Computed values

[RPBE//rev-vdW-DF2] the reaction SiH3F* → SiH2F* + H* on Ir(211) (remark: it probably has a faster way to split; no saddle was found on the path): energy of the proposed path's top relative to the gas-phase reactant = 0.20 eV
[RPBE//rev-vdW-DF2] iodine transfer from SiCl₃I* to the Sc/Si-terminated ScSi(010) surface (c < a < b axis convention) to give SiCl₃* and I* (remark: it probably has a faster way to split; no saddle, as the path falls straight to the products; a reactant or product has no intact minimum): energy of the proposed path's top relative to the gas-phase reactant = -2.13 eV